amorphous Ga-Zn-O with Ga:Zn = 2:1, O atom (bonded to 2 Ga and 1 Zn; 3.40 Å from the defect) at interstitial H (charge -1; as a hydroxyl; nearest metals Ga at 2.5 Å, Zn at 2.5 Å, Zn at 2.5 Å, Zn at 2.6 Å and Ga at 2.7 Å)
functional: HSE06 on r2SCAN geometries
remark: such values missed their lab check; a learned potential made the glass; metals trap two of the electrons; includes a lasting rearrangement of the glass
NQCC C_Q for ¹⁷O: 5.50 MHz

amorphous In-Ga-Zn oxide (In:Ga:Zn = 1:4:1), O atom (bonded to 3 Ga; 3.74 Å from the defect) at interstitial H (charge -1; as a hydroxyl; nearest metals Ga at 2.5 Å, In at 2.7 Å, In at 2.8 Å, In at 3.2 Å and Ga at 3.2 Å)
functional: LAK on r2SCAN geometries
remark: such values missed their lab check; a learned potential made the glass; metals trap two of the electrons, and in HSE06 such forms are almost never as stable as charge +1
NQCC C_Q for ¹⁷O: 4.73 MHz

amorphous In-Ga-O with In:Ga = 1:2, O atom (bonded to 3 Ga; 2.76 Å from the defect) at interstitial H (charge -1; as H on metal; nearest metals Ga at 1.8 Å, In at 2.0 Å, In at 2.1 Å, Ga at 3.0 Å and Ga at 3.6 Å)
functional: r2SCAN
remark: such values missed their lab check; a learned potential made the glass; usually not the lowest form at this charge
NQCC C_Q for ¹⁷O: 5.92 MHz
quadrupolar asymmetry: 0.54

amorphous Ga-Zn-O with Ga:Zn = 1:5, O atom (bonded to 1 Ga and 3 Zn; 2.90 Å from the defect) at an O vacancy holding one H (charge +1; as H on metal; the missing O was bonded to 1 Ga and 2 Zn; nearest metals Ga at 1.7 Å, Zn at 1.9 Å, Zn at 2.1 Å, Ga at 3.2 Å and Zn at 3.2 Å)
functional: HSE06 on r2SCAN geometries
remark: such values missed their lab check; a learned potential made the glass
NQCC C_Q for ¹⁷O: -2.09 MHz

amorphous mixed oxide of indium, gallium and zinc in the atomic proportions 3:2:1, O atom (bonded to 1 In, 1 Ga and 2 Zn at 1.82 to 2.36 Å), defect-free, quenched sample 8
functional: r2SCAN
remark: such values missed their lab check; a learned potential made the glass
NQCC C_Q for ¹⁷O: -2.86 MHz
quadrupolar asymmetry: 0.25

amorphous In-Ga oxide (In:Ga = 1:5), O atom (bonded to 3 Ga; 3.32 Å from the defect) at interstitial H (charge +1; as a hydroxyl; nearest metals Ga at 2.4 Å, Ga at 2.5 Å, Ga at 2.6 Å, In at 2.8 Å and Ga at 2.8 Å)
functional: HSE06 on r2SCAN geometries
remark: such values missed their lab check; a learned potential made the glass
NQCC C_Q for ¹⁷O: 6.02 MHz

amorphous In-Ga-O with In:Ga = 2:1, O atom (bonded to 3 In and 1 Ga at 1.92 to 2.46 Å), defect-free, quenched sample 4
functional: r2SCAN
remark: such values missed their lab check; a learned potential made the glass
NQCC C_Q for ¹⁷O: -2.05 MHz
quadrupolar asymmetry: 0.54

amorphous mixed oxide of indium, gallium and zinc in the atomic proportions 1:3:2, O atom (bonded to 2 Ga and 2 Zn; 3.34 Å from the defect) at an O vacancy with one H 3.8 Å away (charge -1; as H on metal; the missing O was bonded to 3 Ga; the metals nearest to the vacant site are Ga at 1.4 Å, In at 2.1 Å, Zn at 2.4 Å, Ga at 3.3 Å and Ga at 3.4 Å)
functional: r2SCAN
remark: such values missed their lab check; a learned potential made the glass; metals trap two of the electrons, and in HSE06 such forms are almost never as stable as charge +1
NQCC C_Q for ¹⁷O: 3.34 MHz
quadrupolar asymmetry: 0.74

amorphous In-Ga-Zn oxide (In:Ga:Zn = 1:1:4), O atom (bonded to 1 In and 3 Zn; 3.11 Å from the defect) at an O vacancy (charge +2; the missing O was bonded to 1 In and 2 Zn; nearest metals Zn at 1.9 Å, Zn at 2.2 Å, Zn at 2.6 Å, In at 3.0 Å and In at 3.4 Å)
functional: r2SCAN
remark: such values missed their lab check; a learned potential made the glass
NQCC C_Q for ¹⁷O: -1.75 MHz
quadrupolar asymmetry: 0.58

amorphous Ga-Zn oxide (Ga:Zn = 1:1), O atom (bonded to 2 Ga and 2 Zn at 1.84 to 2.22 Å), defect-free, quenched sample 7
functional: HSE06 on r2SCAN geometries
remark: such values missed their lab check; a learned potential made the glass
NQCC C_Q for ¹⁷O: -4.24 MHz

amorphous Ga-Zn-O with Ga:Zn = 1:2, O atom (neighbours Zn at 1.90 Å (which has 4 O), Zn at 1.96 Å (4 O), Zn at 2.03 Å (3 O), Zn at 2.20 Å (4 O); 2.67 Å from the defect) at an O vacancy with one H 2.8 Å away (charge -1; as H on metal; the missing O was bonded to 3 Ga; the metals nearest to the vacant site are Ga at 1.5 Å, Ga at 1.6 Å, Ga at 2.5 Å, Zn at 3.3 Å and Zn at 3.7 Å)
functional: r2SCAN
remark: such values missed their lab check; a learned potential made the glass; metals trap two of the electrons, and in HSE06 such forms are almost never as stable as charge +1; the sign means little, as η is near 1
NQCC C_Q for ¹⁷O: 1.95 MHz
quadrupolar asymmetry: 0.98

amorphous In-Ga-Zn oxide (In:Ga:Zn = 2:3:1), O atom (bonded to 1 In and 2 Ga; 2.32 Å from the defect) at an O vacancy holding one H (charge -1; as H on metal; the missing O was bonded to 1 In, 2 Ga and 1 Zn; nearest metals Zn at 1.6 Å, Ga at 2.0 Å, Ga at 2.1 Å, In at 2.5 Å and Ga at 2.9 Å)
functional: r2SCAN
remark: such values missed their lab check; a learned potential made the glass; it may ionize in a larger cell; metals trap two of the electrons, and in HSE06 such forms are almost never as stable as charge +1
NQCC C_Q for ¹⁷O: 6.31 MHz
quadrupolar asymmetry: 0.26

amorphous Ga-Zn-O with Ga:Zn = 5:1, O atom (bonded to 3 Ga; 3.89 Å from the defect) at an O vacancy (charge +2; the missing O was bonded to 3 Ga; nearest metals Ga at 2.0 Å, Ga at 2.2 Å, Ga at 2.2 Å, Ga at 3.1 Å and Ga at 3.6 Å)
functional: r2SCAN
remark: such values missed their lab check; a learned potential made the glass
NQCC C_Q for ¹⁷O: 4.74 MHz
quadrupolar asymmetry: 0.05

amorphous mixed oxide of indium, gallium and zinc in the atomic proportions 2:1:2, O atom (bonded to 1 Ga and 2 Zn; to 1 In, 1 Ga and 2 Zn without the defect; 2.59 Å from the defect) at interstitial H (charge -1; as a hydroxyl; nearest metals In at 2.6 Å, In at 2.6 Å, Zn at 2.8 Å, In at 2.9 Å and Zn at 3.1 Å)
functional: r2SCAN
remark: such values missed their lab check; a learned potential made the glass; it may ionize in a larger cell; metals trap two of the electrons, and in HSE06 such forms are almost never as stable as charge +1
NQCC C_Q for ¹⁷O: -3.21 MHz
quadrupolar asymmetry: 0.74

amorphous In-Zn-O with In:Zn = 2:1, O atom (bonded to 3 In and 1 Zn; 2.99 Å from the defect) at an O vacancy holding one H (charge -1; as H on metal; the missing O was bonded to 3 In; nearest metals In at 1.8 Å, In at 2.0 Å, In at 3.0 Å, In at 3.5 Å and Zn at 3.5 Å)
functional: HSE06 on r2SCAN geometries
remark: such values missed their lab check; a learned potential made the glass; it may ionize in a larger cell; metals trap two of the electrons, and in HSE06 such forms are almost never as stable as charge +1; includes a lasting rearrangement of the glass
NQCC C_Q for ¹⁷O: 2.57 MHz

amorphous In-Zn oxide (In:Zn = 5:1), O atom (bonded to 3 In and 1 Zn; 3.67 Å from the defect) at an O vacancy holding one H (charge +1; as H on metal; the missing O was bonded to 3 In; nearest metals In at 1.9 Å, In at 2.0 Å, In at 2.1 Å, Zn at 3.5 Å and In at 3.5 Å)
functional: LAK on r2SCAN geometries
remark: such values missed their lab check; a learned potential made the glass
NQCC C_Q for ¹⁷O: 1.98 MHz

amorphous mixed oxide of indium, gallium and zinc in the atomic proportions 3:1:1, O atom (bonded to 1 In, 1 Ga and 1 Zn; 3.74 Å from the defect) at an O vacancy with one H 2.7 Å away (charge -1; as H on metal; the missing O was bonded to 2 In and 1 Ga; the metals nearest to the vacant site are In at 1.5 Å, Ga at 1.7 Å, In at 2.9 Å, Zn at 3.2 Å and In at 3.3 Å)
functional: HSE06 on r2SCAN geometries
remark: such values missed their lab check; a learned potential made the glass; metals trap two of the electrons, and in HSE06 such forms are almost never as stable as charge +1; includes a lasting rearrangement of the glass
NQCC C_Q for ¹⁷O: 5.48 MHz

amorphous mixed oxide of indium, gallium and zinc in the atomic proportions 1:2:1, O atom (bonded to 1 In and 2 Ga at 1.82 to 2.28 Å), defect-free, quenched sample 6
functional: HSE06 on r2SCAN geometries
remark: such values missed their lab check; a learned potential made the glass
NQCC C_Q for ¹⁷O: 4.50 MHz

amorphous In-Ga-Zn oxide (In:Ga:Zn = 10:1:1), O atom (bonded to 2 In and 1 Ga; 2.81 Å from the defect) at an O vacancy holding two H (charge +2; as one H on metal and a hydroxyl; the missing O was bonded to 2 Ga and 1 Zn; nearest metals Ga at 1.8 Å, Zn at 1.9 Å, Ga at 2.8 Å, Ga at 3.2 Å and In at 3.5 Å)
functional: HSE06 on r2SCAN geometries
remark: such values missed their lab check; a learned potential made the glass
NQCC C_Q for ¹⁷O: 4.01 MHz

amorphous In-Zn-O with In:Zn = 1:3, O atom (bonded to 2 In and 2 Zn; 3.47 Å from the defect) at an O vacancy holding one H (charge -1; as H on metal; the missing O was bonded to 3 In and 1 Zn; nearest metals In at 1.6 Å, In at 2.0 Å, Zn at 2.3 Å, In at 2.7 Å and In at 3.6 Å)
functional: r2SCAN
remark: such values missed their lab check; a learned potential made the glass; it may ionize in a larger cell; metals trap two of the electrons, and in HSE06 such forms are almost never as stable as charge +1
NQCC C_Q for ¹⁷O: 1.61 MHz
quadrupolar asymmetry: 0.87

amorphous In-Zn-O with In:Zn = 1:2, O atom (bonded to 4 Zn; 3.44 Å from the defect) at an O vacancy holding one H (charge -1; as H on metal; the missing O was bonded to 3 Zn; nearest metals Zn at 1.7 Å, Zn at 1.7 Å, Zn at 2.8 Å, Zn at 3.1 Å and In at 3.1 Å)
functional: r2SCAN
remark: such values missed their lab check; a learned potential made the glass; it may ionize in a larger cell; metals trap two of the electrons, and in HSE06 such forms are almost never as stable as charge +1; includes a lasting rearrangement of the glass
NQCC C_Q for ¹⁷O: 2.04 MHz
quadrupolar asymmetry: 0.84